crystal; symmetry; theory; bulk modulus B [GPa]
CdHg4Te5; Imm2; SevenNet-l3i5+D3(BJ) (machine-learned potential); 38
AuAg3Pd2Cr2; Fmmm; PBEsol; 146
Ba2Ag4SnGe3; Amm2; r2SCAN; 61
Ga3Pd2Mg2; C2/m; PBEsol; 93
Ga2AlB3N6; P31m; PET-OMat-S (machine-learned potential); 232
NiCoRu2; R-3m; MACE-MPA-0 (machine-learned potential); 243
BiYLa3Sb3; Amm2; PET-OMat-S (machine-learned potential); 50
Ga2PAs; Pmc21; PBEsol; 77
Pb2CaTe3; P-3m1; PET-MAD-S 1.6 (machine-learned potential); 40
In2Zn4AsPN8; Pm; PET-MAD-S 1.6 (machine-learned potential); 167
PdSrP; P213; PBEsol; 82
Pd2In3Pb; Fmm2; r2SCAN; 84
AuBa2P; I4/mmm; r2SCAN; 41
SnAg5; R32; HSE06; 84
Al4Si4TeSe3; Pm; r2SCAN+rVV10; 37
Hf3GeCN; P-3m1; PBEsol; 197
PtCa3Sr; Pm-3m; MACE-MPA-0 (machine-learned potential); 28
AlCo2Ti; Imm2; PET-OMat-S (machine-learned potential); 164
PdCu2Ag2; Amm2; SevenNet-0 (machine-learned potential); 121
Cu3Ni; R-3m; HSE06; 147
In2TlRbCl4; P2/m; r2SCAN; 21
Bi3Cs3S3TeSe2; Cm; HSE06; 26
Al5GaAs4Sb2; P2; PBEsol; 64
VAgK2Cl6; P-3m1; PBEsol; 13
FeCr4Nb5; P4/mmm; PBEsol; 222
AgZnCuY3; I4/mmm; HSE06; 65
CdZn5S5Se; P2; HSE06; 70
Zn3Hg2Te5; Cm; Stillinger-Weber (force field); 48
NbPd; P4/mmm; PET-MAD-S 1.6 (machine-learned potential); 188
InRuLa; P-62m; PBEsol; 98
Cu3Ta4; P6/mmm; PBEsol; 204
Al4GaN2As3; R3m; PET-OMAD-S (machine-learned potential); 88